DFT results

compound & symmetry & system & theory & work function [eV] \\
\hline
Al3Cu4Ag(11-20) & No. 156 & 5.5 Å thick & HISS & 4.10 \\
Au6Sr2Ba(10-10) & No. 191 & 7.1 Å thick & N12 & 3.22 \\
ZnAu4Ge(010) & No. 70 & 8.9 Å thick & vdW-DF2 & 5.22 \\
RhTi2C(11-20) & No. 166 & 4.4 Å thick & hybrid DFT (HSE06) & 3.63 \\